Simulation summary

GeIrW (F-43m) by r2SCAN meta-GGA -> electronic density of states near the Fermi level (within about 0.2 eV) 0.751 states/eV per atom, ⟨vF⟩ 3.683 10⁵ m/s, directionally averaged bare plasma frequency 4.702 eV, mean ρ0 × λ over crystal directions 9.746 10⁻¹⁶ Ω m²
La2Ni2Y (Cmmm) by r²SCAN+rVV10 -> electronic density of states near the Fermi level (within about 0.2 eV) 0.733 states/eV per atom
C3NbSiTa (P3m1), same cell size and shape as TaCrSiC3 by DFT (PBEsol) -> electronic density of states near the Fermi level (within about 0.2 eV) 0.392 states/eV per atom
Ag3Pt (Pm-3m) by HSE06 hybrid DFT (remark: doubtful) -> electronic density of states near the Fermi level (within about 0.2 eV) 0.222 states/eV per atom